DFT results

compound, case, functional, remark, result
otherwise H-saturated Si(110) surface, "band of the Si-H stretch of SiH bonded to three Si (4 modes per cell) at the reacting site after the step BCl3(g) → BCl2* + Cl* (at two bonded surface atoms (bare Si and bare Si)), A_cell = 1.3 nm²", r2SCAN+rVV10, the product may have lower forms, "avg. bond length (stretching bonds) 1.490 angstrom; interatomic force constant along the bond axis, from the Cartesian Hessian 16.2 eV/Å²"
α-cristobalite SiO2(101) surface with 4.9 single silanol groups per nm², "band of the O-H stretch of weakly hydrogen-bonded OH bonded to Si (the higher in wavenumber of 2 such; 2 modes per cell) at the reacting site before the step O-H* + RuCp2 → O-Ru(C5H5)* + CpH, A_cell = 1.6 nm²", PBEsol, -, avg. bond length (stretching bonds) 0.979 angstrom
bare molybdenum (110) substrate, "band of the O-C stretch of CH3 bonded to O (one mode per cell) at the reacting site before the step OMe* → O* + CH3* (earlier: OMe is adsorbed alone), A_cell = 1.1 nm²", rev-vdW-DF2, -, avg. bond length (stretching bonds) 1.446 angstrom
bare iridium (111) substrate, "band of the C-H stretch of CH bonded to two C and Ir (the lower in wavenumber of 2 such; one mode per cell) at the reacting site before the step C5H5* + H* → CpH (earlier: CpH dissociates at a bond to H), A_cell = 1.0 nm²", r2SCAN+rVV10, -, "avg. bond length (stretching bonds) 1.089 angstrom; interatomic force constant along the bond axis, from the Cartesian Hessian 31.4 eV/Å²"
(10-10)-oriented β-Si3N4 with 4.5 NH2 and 4.5 NH surface species per nm², "band of the Hf-Cl stretch of Cl bonded to Hf (the lower in wavenumber of 2 such; one mode per cell) at the reacting site after the step N-H* + HfCl4 → N-HfCl3* + HCl, A_cell = 1.3 nm²", rev-vdW-DF2, the product may have lower forms, avg. bond length (stretching bonds) 2.450 angstrom
bare aluminum (111) substrate, "band of the Mo-F stretch of F bonded to Mo (mixed with the Al-F stretch of F bonded to Al and Mo; one mode per cell) at the reacting site after the step MoF6 → MoF5* + F*, A_cell = 1.1 nm²", r2SCAN+rVV10, the product may have lower forms, "avg. bond length (stretching bonds) 1.901 angstrom; interatomic force constant along the bond axis, from the Cartesian Hessian 22.4 eV/Å²; relative contribution of the named vibration to the band 77 %"
amorphous InGaZnO4 surface with 6.9 OH groups per nm², "band of the Si-H stretch of SiH3 bonded to O (the 2nd highest in wavenumber of 3 such; one mode per cell) at the reacting site before the step O-H* + O-SiH3* → (O)2SiH2* + H2 (earlier: SiH3(NiPr2) binds at O-H and loses NiPr2 as HNiPr2), A_cell = 1.2 nm²", r2SCAN+rVV10, "one small patch, and a learned potential made the glass", "avg. bond length (stretching bonds) 1.493 angstrom; interatomic force constant along the bond axis, from the Cartesian Hessian 15.6 eV/Å²"
bare ruthenium (0001) substrate, "band of the C-H stretch of CH bonded to two C and Co (5 modes per cell) at the reacting site after the step CoCp(CO)2 → Co(C5H5)(CO)* + CO*, A_cell = 1.0 nm²", PBEsol, the product may have lower forms, avg. bond length (stretching bonds) 1.091 angstrom
H-saturated Si0.5Ge0.5(100)-(2×1) with one H per dimerized surface atom, "band of the symmetric C-H stretch of CH3 bonded to C (3 modes per cell) at the reacting site after the step Si-H* + Hf(NEtMe)4 → Si-Hf(NEtMe)3* + HNEtMe, A_cell = 1.2 nm²", rev-vdW-DF2, one random arrangement of the alloy; the product may have lower forms, avg. bond length (stretching bonds) 1.102 angstrom
"GaN(10-10), clean surface", "band of the Mo-O stretch of O bonded to Mo (one mode per cell) at the reacting site after the step MoO2Cl2 → MoO2Cl* + Cl*, A_cell = 1.0 nm²", r2SCAN+rVV10, the product may have lower forms, "avg. bond length (stretching bonds) 1.665 angstrom; interatomic force constant along the bond axis, from the Cartesian Hessian 52.6 eV/Å²"
hydroxyl-terminated monoclinic HfO2(-111) with 2.3 terminal and 2.3 bridged OH per nm², "band of the O-H stretch of hydrogen-bonded OH bonded to two Hf (the higher in wavenumber of 2 such; one mode per cell) at the reacting site after the step O-H* + MoF6 → O-MoF5* + HF, A_cell = 1.3 nm²", r2SCAN+rVV10, "other bonds also changed, which the equation doesn't show; the product may have lower forms", "avg. bond length (stretching bonds) 0.963 angstrom; interatomic force constant along the bond axis, from the Cartesian Hessian 47.9 eV/Å²; H···O hydrogen bond distance 1.92 angstrom"
otherwise H-saturated Ge(110) surface, "band of the symmetric Ge-B stretch of BH2 bonded to two Ge (one mode per cell) at the reacting site after the step B2H6(g) → BH3* + BH3(g) (at two bonded surface atoms (bare Ge and bare Ge)), A_cell = 1.4 nm²", r2SCAN+rVV10, the product may have lower forms, "avg. bond length (stretching bonds) 2.196 angstrom; interatomic force constant along the bond axis, from the Cartesian Hessian 4.6 eV/Å²"
hydroxyl-covered (0001) face of alpha-Al2O3 with 15.3 bridged OH groups/nm², "band of the antisymmetric C-H stretch of CH2 bonded to two C (mixed with the antisymmetric C-H stretch of CH2 bonded to C and Si; antisymmetric C-H stretch of CH3 bonded to C; one mode per cell) at the reacting site after the step O-H* + Si(nPr)Cl3 → O-Si(nPr)Cl2* + HCl, A_cell = 1.4 nm²", r2SCAN+rVV10, the product may have lower forms, "avg. bond length (stretching bonds) 1.094 angstrom; interatomic force constant along the bond axis, from the Cartesian Hessian 29.5 eV/Å²; relative contribution of the named vibration to the band 57 %"
hydroxylated hexagonal La2O3(0001) surface with 10.0 OH/nm², "band of the antisymmetric La-O stretch of O bonded to three La and Mo (mixed with the bend of OH bonded to three La; skeletal bend at Mo bonded to Cl and four O; one mode per cell) at the reacting site after the step O-H* + MoO2Cl2 → O-MoO2Cl* + HCl, A_cell = 1.2 nm²", r2SCAN+rVV10, one of several forms of this termination; the product may have lower forms, "avg. bond length (stretching bonds) 2.580 angstrom; interatomic force constant along the bond axis, from the Cartesian Hessian 1.2 eV/Å²"
"one-third dissociated H2S monolayer on zinc-blende ZnS(110) (one molecule per surface Zn, fragments SH and H)", "band of the S-H stretch of weakly hydrogen-bonded SH bonded to Si and Zn (one mode per cell) at the reacting site after the step S-H* + SiMe3(NMe2) → S-SiMe3* + HNMe2, A_cell = 1.2 nm²", rev-vdW-DF2, the product may have lower forms, avg. bond length (stretching bonds) 1.365 angstrom